DFT results

InPb3Al8 [P-3m1] by DFT-PBE => formation energy 0.24 eV per atom
TiReSi [P-62m] by SevenNet-0 (machine-learned potential) => formation energy -0.76 eV per atom